Simulation summary

## Li3In3Sn5 in R3m, (11-20) surface
r2SCAN+rVV10 results
surface formation energy: 0.7 J m-2

## BaHgSnTe4 in I222
r2SCAN+rVV10 results
magnetic moment: 0.0 Bohr magnetons per atom